First-principles data

Within DFT-r2SCAN, EuCuOSe (102) [P4/nmm] (CuO termination above Se) is found to have a γ_surf of 0.6 J/m^2.
A (01-12) slab of aluminum chromium fluoride AlCrF6 [R-3] (F termination above 2 F) was studied in r²SCAN+U, where its energy of filled surface states above the top of the valence band equals 1.06 eV and its isotropic part of the surface stress tensor (positive for tension) equals 0.3 N/m.
Within DFT-r2SCAN, Cd2OS (001) [I-42d] (half a plane of Cd termination above OS, from the bulk band edges) is found to have an E_vac − E_CBM of 5.0 eV.
Within r²SCAN+rVV10, the calcium hafnium sulfide CaHf8S16 [P-3m1] is found to have an energy cost of exfoliation per unit area (ΔE_exf) of 20.1 meV/Å², an exfoliation energy per atom of 36 meV per atom, a monolayer density of states at the Fermi level of 0.35 per eV per atom, a Φ_monolayer of 5.01 eV and a monolayer thickness between outermost atomic centers of 9.73 Å.
Arsenic substituting for antimony in NbRuSb half-Heusler (in the growth limit that most favours this defect) was studied in r²SCAN with HSE06 band edges, where its formation energy (charge 0, Fermi level at VBM) equals 0.24 eV.
Beryllium substituting for aluminum paired with zirconium substituting for aluminum in 2H-AlN was studied in DFT-r2SCAN, where its E(d = 4.37 Å) − E(nearest pair) for q = 0 (lowest found) equals 0.31 eV.
Within r²SCAN+rVV10 with HSE06 band edges, iodine substituting for tellurium in cesium telluride Cs2Te2 [Pbam] is found to have a (+1/0) level relative to the valence band maximum of 0.58 eV, a (+1/0) level's depth below the conduction band minimum of 1.25 eV, a (0/−1) level relative to the valence band maximum of 0.90 eV and a (0/−1) level's depth below the conduction band minimum of 0.93 eV.
Within r²SCAN+rVV10, a (101) slab of strontium aluminum arsenide Sr3Al2As4 [C2/c] (Al termination above As) is found to have a γ_surf of 0.6 J/m^2.